| formula | space group | functional | result |
|---|---|---|---|
| Pb2TlSr | P4/mmm | DFT-PBEsol | volume 29.8 A^3/atom |
| thallium triiodide | C2/m | r2SCAN+rVV10 | heat of formation -0.34 eV atom⁻¹ |